First-principles data

prereaction adduct in the vapor-phase silylation AlF₃ + SiHCl₃ → Al(SiCl₃)F₂ + HF, S = 0
functional: PW6B95-D3(BJ)//ωB97X-D3(BJ)
remark: not checked against measurements
H(298 K) − ΣH(free reactants, 298 K): -51.1 kJ mol⁻¹